Calculated properties

Formula & Symmetry & Case & Theory & Donor CTL below the CB minimum [eV] & Deepest-level depth for Cu [eV] & Acceptor level position above E_v [eV] \\
\hline
MgZnO2 & P4/nmm & Cu on Mg's site & r2SCAN, against HSE06's band edges & 2.57 & 1.30 & 2.95 \\